Computed values

We ran PBEsol+D3 on defect chalcopyrite HgIn2Te4 in I-4 and found that its formation energy from the elements is -0.27 eV per atom.
When MoHfSi3C5 in P3m1 is calculated with r2SCAN+rVV10 (remark: doubtful: it includes the strain energy of another functional's geometry), the formation energy from the elements is -0.07 eV per atom.
We ran r²SCAN on Zn3SnS2Se2 in Cmm2 and found that its formation energy from the elements is -0.67 eV per atom.
We ran GGA-PBEsol on GaAu2Mg in Fm-3m and found that its formation energy from the elements is -0.42 eV per atom.
We ran GGA-PBEsol on Cu2AgI4 in P-42m and found that its formation energy from the elements is -0.34 eV per atom.
We ran r²SCAN on Pt9Cr2Ti in P4/mmm and found that its formation energy from the elements is -0.55 eV per atom.
When Ga2In3P2As3 in Cm is calculated with GGA-PBEsol, the formation energy from the elements is -0.24 eV per atom.
When CaBa3Te2Se2 in Ima2 is calculated with PET-MAD-S 1.6 (machine-learned potential), the formation energy from the elements is -2.21 eV per atom.
When MnSe2 in P-3m1 is calculated with vdW-DF-cx, the formation energy from the elements is -0.46 eV per atom. In experiments on MnSe2 (Pa-3), the formation enthalpy is -40 kcal/mol.
When In3MgCa3Sr in R-3m (R-3m configuration, 50% heteroatomic pairs) is calculated with GGA-PBEsol, the formation energy from the elements is -0.40 eV per atom.
We ran HSE06 on Ir6CrTa in P4/mmm and found that its formation energy from the elements is -0.50 eV per atom.
When Sc2Pt2Al in Immm is calculated with r²SCAN, the formation energy from the elements is -1.22 eV per atom.
We ran r²SCAN on Cu3AgCd2Si2Te8 in C2 and found that its formation energy from the elements is -0.23 eV per atom.
When Ir3ZrGe2Si2 in Pm is calculated with AM05 (remark: doubtful: it includes the strain energy of another functional's geometry), the formation energy from the elements is -0.44 eV per atom.
When KLi2ICl2 in I-42m is calculated with GGA-PBEsol, the formation energy from the elements is -1.73 eV per atom.
When W2MoHfO10 in Cm is calculated with r²SCAN, the formation energy from the elements is -2.52 eV per atom.
When CuMgF6 in C2/m is calculated with SevenNet-0 (machine-learned potential) (remark: doubtful: it relaxed to a cell whose proportions differ from the given one's by over 8%), the formation energy from the elements is -1.85 eV per atom.
We ran GGA-PBEsol on BiCu2Ba2Sb in P-4m2 and found that its formation energy from the elements is -0.43 eV per atom.
When Cu3AgMo2Ti2 in P4mm is calculated with PET-OMat-S (machine-learned potential), the formation energy from the elements is 0.13 eV per atom.
When KRbH2I4 in I422 (I422 configuration, 33% heteroatomic pairs) is calculated with r²SCAN, the formation energy from the elements is -0.98 eV per atom.
When HfNa2Cs2Se4 in C222 is calculated with MACE-MPA-0 (machine-learned potential), the formation energy from the elements is -1.27 eV per atom.
When Nb2ZrTi3GeSi2 in Amm2 is calculated with r²SCAN, the formation energy from the elements is -0.75 eV per atom.
We ran GGA-PBEsol on Al3CoTi2 in Cmmm and found that its formation energy from the elements is -0.38 eV per atom.
When TiSiC2 in R3m (R3m order with 38% unlike pairs) is calculated with r²SCAN, the formation energy from the elements is -0.26 eV per atom.